* gas-phase dissociative electron attachment e⁻ + Hf(NMe2)3(OSiH3) → Hf(NMe2)3⁻ + SiH3O: ωB97M-V//ωB97X-D3(BJ) (remark: not checked against measurements) thermochemical threshold energy at 0 K 6.10 eV
* gas-phase dissociative ionization e⁻ + Si(NMe2)2(OMe) → Si(NMe2)2⁺ + OCH3 + 2 e⁻: CCSD(T)//ωB97X-D3(BJ) (remark: not checked against measurements) thermochemical threshold energy at 0 K 10.45 eV
* gas-phase dissociative ionization e⁻ + Sc(NHMe)3 → Sc(NHMe)2⁺ + NHMe + 2 e⁻: r²SCAN-D4//ωB97X-D3(BJ) (remark: not checked against measurements) thermochemical threshold energy at 0 K 9.18 eV
* gas-phase dipolar dissociation e⁻ + Cr(C6H6)(CO)3 → Cr(C6H6)(CO)2⁻ + CO⁺ + e⁻: B2GP-PLYP-D3(BJ)//ωB97X-D3(BJ) (remark: not checked against measurements; the double hybrid and the other functionals disagree; spin-contaminated) thermochemical threshold energy at 0 K 16.64 eV
* dissociative ionization of the gas-phase tetrahydrofuran adduct ScCl3·thf by electron impact into Cl⁺, neutral ScCl2·thf and 2 electrons, thf: tetrahydrofuran: B2GP-PLYP-D3(BJ)//ωB97X-D3(BJ) (remark: not checked against measurements) thermochemical threshold energy at 0 K 18.26 eV
* gas-phase ion-pair formation e⁻ + RhCp(vtms) → Rh(vtms)⁺ (rearranged) + Cp⁻ + e⁻, vtms: vinyltrimethylsilane: B2GP-PLYP-D3(BJ)//ωB97X-D3(BJ) (remark: not checked against measurements) thermochemical threshold energy at 0 K 8.09 eV
* gas-phase dissociative electron attachment e⁻ + MnCp(CO)(PF3) → Mn(CO)(PF3)⁻ + Cp: r²SCAN-D4//ωB97X-D3(BJ) (remark: not checked against measurements; the double hybrid and the other functionals disagree; a ground state's spin is unsure) thermochemical threshold energy at 0 K 2.63 eV
* the gas-phase ion-pair formation e⁻ + As(iPr)3 → As(iPr)2⁻ + iPr⁺ + e⁻: B2GP-PLYP-D3(BJ)//ωB97X-D3(BJ) (remark: not checked against measurements) thermochemical threshold energy at 0 K 8.84 eV
* the gas-phase dissociative ionization e⁻ + CrCp(NH2) → Cr(NH2) + Cp⁺ + 2 e⁻: B2GP-PLYP-D3(BJ)//ωB97X-D3(BJ) (remark: not checked against measurements) thermochemical threshold energy at 0 K 11.79 eV
* gas-phase ion-pair formation e⁻ + Ta(NEt)I3 → TaI3⁻ + NEt⁺ (rearranged) + e⁻: CCSD(T)//ωB97X-D3(BJ) (remark: not checked against measurements) thermochemical threshold energy at 0 K 11.49 eV
* the gas-phase dissociative electron attachment e⁻ + VO(OEt)3 → VO(OEt)2⁻ + OEt: PBE0-D3(BJ)//ωB97X-D3(BJ) (remark: not checked against measurements; a structure keeps a stray imaginary mode) thermochemical threshold energy at 0 K 2.22 eV
* gas-phase dissociative ionization e⁻ + VHEt3 → VHEt2 + C2H5⁺ + 2 e⁻: B2GP-PLYP-D3(BJ)//ωB97X-D3(BJ) (remark: not checked against measurements) thermochemical threshold energy at 0 K 10.03 eV
* gas-phase dissociative ionization e⁻ + Y(OEt)3 → Y(OEt)2 + OEt⁺ (rearranged) + 2 e⁻: ωB97M-V//ωB97X-D3(BJ) (remark: not checked against measurements) thermochemical threshold energy at 0 K 11.00 eV
* gas-phase dissociative ionization e⁻ + Si(NMe2)2(OMe) → Si(NMe2)(OMe)⁺ + NMe2 + 2 e⁻: CCSD(T)//ωB97X-D3(BJ) (remark: not checked against measurements) thermochemical threshold energy at 0 K 9.97 eV
* the gas-phase dissociative ionization e⁻ + BH(NMe2) → BH + NMe2⁺ (rearranged) + 2 e⁻: PBE0-D3(BJ)//ωB97X-D3(BJ) (remark: not checked against measurements) thermochemical threshold energy at 0 K 10.78 eV
* gas-phase dissociative electron attachment e⁻ + BH(iPr)2 → B(iPr)2 + H⁻: CCSD(T)//ωB97X-D3(BJ) (remark: not checked against measurements) thermochemical threshold energy at 0 K 3.70 eV